| formula | symmetry | case | functional | average volume per atom [A^3/atom] |
|---|---|---|---|---|
| YScAl4N6 | Pm | +1.2% axial strain in the [001] direction | MACE-MPA-0 (machine-learned potential) | 10.8 |
| Ni2PdAl | P4/mmm | - | DFT-PBEsol | 12.1 |